Calculated properties

* Al₅N₄As in Imm2, orthorhombic: DFT-r2SCAN DOS near E_F (about ±0.2 eV) 0.089 states/eV per atom